compound & functional & result \\
\hline
GaSb$_{0.625}$As$_{0.375}$–In$_{0.0625}$Al$_{0.25}$Ga$_{0.6875}$As$_{0.4375}$Sb$_{0.5625}$ heterointerface grown on InP(001) & HSE06 with spin–orbit coupling & conduction band offset ΔE$_{c}$ (positive if lower in GaSb0.625As0.375) 0.193 eV; valence band offset ΔE$_{v}$ (positive if lower in In$_{0.0625}$Al$_{0.25}$Ga$_{0.6875}$As$_{0.4375}$Sb$_{0.5625}$) 0.162 eV; calculated energy gap of GaSb0.625As0.375 0.648 eV; calculated energy gap of In$_{0.0625}$Al$_{0.25}$Ga$_{0.6875}$As$_{0.4375}$Sb$_{0.5625}$ 1.00 eV \\
Ge/Si0.46875Ge0.53125 on Si0.55Ge0.45(001) & HSE06 with spin–orbit coupling & conduction band offset ΔE$_{c}$ (positive if lower in Ge) -0.187 eV; valence band offset ΔE$_{v}$ (positive if lower in Si$_{0.46875}$Ge$_{0.53125}$) 0.489 eV; calculated energy gap of Ge 0.674 eV; calculated energy gap of Si$_{0.46875}$Ge$_{0.53125}$ 0.977 eV \\